When the gas-phase dissociative electron attachment e⁻ + Fe(chd)(CO)3 → Fe(CO)3⁻ + chd (chd: 1,3-cyclohexadiene) is calculated with ωB97M-V//ωB97X-D3(BJ) (remark: not checked against measurements; the double hybrid and the other functionals disagree; a ground state's spin is unsure), the thermochemical threshold energy at 0 K is 1.00 eV.
When the gas-phase ion-pair formation e⁻ + Mg(NMe2)2 → Mg(NMe2)⁻ + NMe2⁺ (rearranged) + e⁻ is calculated with r2SCAN-D4//ωB97X-D3(BJ) (remark: not checked against measurements), the thermochemical threshold energy at 0 K is 7.47 eV.
When the gas-phase dissociative ionization e⁻ + Y(NMe2)2(OH) → Y(NMe2)2⁺ + OH + 2 e⁻ is calculated with B2GP-PLYP-D3(BJ)//ωB97X-D3(BJ) (remark: not checked against measurements), the thermochemical threshold energy at 0 K is 10.53 eV.
When acac⁻ formation by DEA to gaseous Pt(NH₂)(acac), with Pt(NH₂) as the neutral co-fragment (acac: acetylacetonato) is calculated with r2SCAN-D4//ωB97X-D3(BJ) (remark: not checked against measurements), the thermochemical threshold energy at 0 K is 0.98 eV.
When the gas-phase dissociative electron attachment e⁻ + Nb(NtBu)Cl → Nb(NtBu)⁻ + Cl is calculated with CCSD(T)//ωB97X-D3(BJ) (remark: not checked against measurements; some of this molecule's thresholds have a large triples correction; spin-contaminated), the thermochemical threshold energy at 0 K is 3.69 eV.
We ran B2GP-PLYP-D3(BJ)//ωB97X-D3(BJ) on the gas-phase ion-pair formation e⁻ + MnCp(CO)(PF3) → Mn(CO)(PF3)⁺ + Cp⁻ + e⁻ (remark: not checked against measurements; a ground state's spin is unsure; spin-contaminated) and found that its thermochemical threshold energy at 0 K is 8.60 eV.
When the gas-phase ion-pair formation e⁻ + Mg(SiMe3)Cl → MgCl⁻ + SiMe3⁺ + e⁻ is calculated with PBE0-D3(BJ)//ωB97X-D3(BJ) (remark: not checked against measurements), the thermochemical threshold energy at 0 K is 7.04 eV.
When the gas-phase dissociative ionization e⁻ + YCl3(NMe3) → YCl3 + NMe3⁺ + 2 e⁻ is calculated with ωB97M-V//ωB97X-D3(BJ) (remark: not checked against measurements), the thermochemical threshold energy at 0 K is 9.47 eV.
When the gas-phase dissociative ionization e⁻ + MgCl(OtBu) → MgCl + OtBu⁺ (rearranged) + 2 e⁻ is calculated with CCSD(T)//ωB97X-D3(BJ) (remark: not checked against measurements), the thermochemical threshold energy at 0 K is 10.22 eV.
We ran B2GP-PLYP-D3(BJ)//ωB97X-D3(BJ) on dissociative electron attachment to gas-phase AsCl₂(NiPr₂) yielding AsCl(NiPr₂)⁻ + Cl (remark: not checked against measurements) and found that its thermochemical threshold energy at 0 K is 1.87 eV.
We ran B2GP-PLYP-D3(BJ)//ωB97X-D3(BJ) on the gas-phase dissociative electron attachment e⁻ + SbCl3(py) → SbCl2(py)⁻ (as loosely held pieces) + Cl (py: pyridine) (remark: not checked against measurements) and found that its thermochemical threshold energy at 0 K is 1.64 eV.
We ran ωB97M-V//ωB97X-D3(BJ) on the gas-phase dissociative electron attachment e⁻ + Mn(OH)(Me-amd) → Mn(Me-amd) + OH⁻ (Me-amd: N,N'-dimethylacetamidinato) (remark: not checked against measurements) and found that its thermochemical threshold energy at 0 K is 2.79 eV.
We ran CCSD(T)//ωB97X-D3(BJ) on the gas-phase dissociative electron attachment e⁻ + WCp2H2 → WCp2H⁻ + H (remark: not checked against measurements; some of this molecule's thresholds have a large triples correction) and found that its thermochemical threshold energy at 0 K is 2.42 eV.
We ran ωB97M-V//ωB97X-D3(BJ) on the gas-phase dissociative ionization e⁻ + Zr(tBu)(OMe)3 → Zr(OMe)3 + tBu⁺ + 2 e⁻ (remark: not checked against measurements) and found that its thermochemical threshold energy at 0 K is 9.22 eV.
We ran PBE0-D3(BJ)//ωB97X-D3(BJ) on the ionizing electron–Fe(CO)₄(N₂) collision in the gas phase that yields the Fe(CO)₄ cation, a neutral N₂ fragment and 2 free electrons (remark: the double hybrid and the other functionals disagree; a ground state's spin is unsure) and found that its thermochemical threshold energy at 0 K is 7.77 eV.
When the gas-phase dissociative ionization e⁻ + TiCl4(NCMe) → TiCl4⁺ + MeCN + 2 e⁻ (NCMe: acetonitrile) is calculated with CCSD(T)//ωB97X-D3(BJ) (remark: not checked against measurements; some of this molecule's thresholds have a large triples correction), the thermochemical threshold energy at 0 K is 11.78 eV.
We ran CCSD(T)//ωB97X-D3(BJ) on the gas-phase dissociative ionization e⁻ + HiPr-fmd → CH3CHNCHNHCH(CH3)2⁺ + CH3 + 2 e⁻ (parent molecule: N,N'-diisopropylformamidine) and found that its thermochemical threshold energy at 0 K is 8.82 eV.
We ran ωB97M-V//ωB97X-D3(BJ) on the gas-phase dissociative ionization e⁻ + SeMe(OtBu) → SeMe⁺ + OtBu + 2 e⁻ (remark: not checked against measurements) and found that its thermochemical threshold energy at 0 K is 11.10 eV.
When the gas-phase dissociative electron attachment e⁻ + Te(NH2)(OtBu) → Te(NH2)⁻ + OtBu is calculated with B2GP-PLYP-D3(BJ)//ωB97X-D3(BJ) (remark: not checked against measurements), the thermochemical threshold energy at 0 K is 0.92 eV.
When the gas-phase dissociative ionization e⁻ + LaH(OEt)2 → La(OEt)2 + H⁺ + 2 e⁻ is calculated with ωB97M-V//ωB97X-D3(BJ) (remark: not checked against measurements), the thermochemical threshold energy at 0 K is 16.34 eV.
We ran CCSD(T)//ωB97X-D3(BJ) on the gas-phase dissociative electron attachment e⁻ + WCl5(NH2) → WCl5 + NH2⁻ (remark: not checked against measurements; some of this molecule's thresholds have a large triples correction) and found that its thermochemical threshold energy at 0 K is 1.63 eV.
When the gas-phase dissociative electron attachment e⁻ + SbMe2(NEtMe) → SbMe(NEtMe) + CH3⁻ is calculated with ωB97M-V//ωB97X-D3(BJ) (remark: not checked against measurements), the thermochemical threshold energy at 0 K is 2.40 eV.
When dissociative electron attachment to gas-phase TaCl₄(NiPr₂) forming NiPr₂⁻ and TaCl₄ is calculated with r2SCAN-D4//ωB97X-D3(BJ) (remark: not checked against measurements), the thermochemical threshold energy at 0 K is 2.48 eV.
When the gas-phase dissociative ionization e⁻ + YEt2(OH) → YEt(OH)⁺ (rearranged) + C2H5 + 2 e⁻ is calculated with B2GP-PLYP-D3(BJ)//ωB97X-D3(BJ) (remark: not checked against measurements), the thermochemical threshold energy at 0 K is 8.00 eV.
When the gas-phase dissociative ionization e⁻ + Ti(tBu)(OMe)3 → Ti(tBu)(OMe)2 + OCH3⁺ (rearranged) + 2 e⁻ is calculated with PBE0-D3(BJ)//ωB97X-D3(BJ) (remark: not checked against measurements), the thermochemical threshold energy at 0 K is 11.65 eV.
When the gas-phase dissociative electron attachment e⁻ + RhCp(vtms)(CO) → Rh(vtms)(CO)⁻ + Cp (vtms: vinyltrimethylsilane) is calculated with B2GP-PLYP-D3(BJ)//ωB97X-D3(BJ) (remark: not checked against measurements), the thermochemical threshold energy at 0 K is 1.69 eV.
We ran CCSD(T)//ωB97X-D3(BJ) on the FeF(CO)₂⁻ + CO channel of dissociative attachment to FeF(CO)₃ in the gas phase (remark: not checked against measurements; some of this molecule's thresholds have a large triples correction; a ground state's spin is unsure) and found that its thermochemical threshold energy at 0 K is -1.10 eV.
When the gas-phase dissociative ionization e⁻ + P(NH2)(NHtBu)2 → P(NHtBu)2⁺ + NH2 + 2 e⁻ is calculated with ωB97M-V//ωB97X-D3(BJ) (remark: not checked against measurements), the thermochemical threshold energy at 0 K is 8.57 eV.
We ran CCSD(T)//ωB97X-D3(BJ) on the gas-phase ion-pair formation e⁻ + AlCl2(NEt2) → AlCl(NEt2)⁺ + Cl⁻ + e⁻ (remark: not checked against measurements) and found that its thermochemical threshold energy at 0 K is 8.07 eV.
When the loss of Cl⁻ from MoCl₄Br on gas-phase electron attachment to leave neutral MoCl₃Br is calculated with CCSD(T)//ωB97X-D3(BJ) (remark: not checked against measurements; some of this molecule's thresholds have a large triples correction), the thermochemical threshold energy at 0 K is -1.66 eV.
We ran B2GP-PLYP-D3(BJ)//ωB97X-D3(BJ) on the gas-phase dissociative electron attachment e⁻ + V(OH)(OEt)3 → V(OH)(OEt)2⁻ + OEt (remark: not checked against measurements; a structure keeps a stray imaginary mode) and found that its thermochemical threshold energy at 0 K is 2.97 eV.
We ran ωB97M-V//ωB97X-D3(BJ) on the gas-phase ion-pair formation e⁻ + Hf(CF3)(NMe2)3 → Hf(NMe2)3⁺ + CF3⁻ + e⁻ (remark: not checked against measurements) and found that its thermochemical threshold energy at 0 K is 7.30 eV.